DFT-r2SCAN predicts that β-Nb2C (P = 3 GPa) has a DOS near EF (about ±0.2 eV) of 0.397 states/eV per atom.

AM05 gives AgCuAu2Sn2 in Immm (+1% axial strain in the [100] direction) a DOS near EF (about ±0.2 eV) of 0.340 states/eV per atom, an E_strained − E_unstrained of 0.177 meV per atom and a uniaxial stress (tension positive) of 0.079 GPa.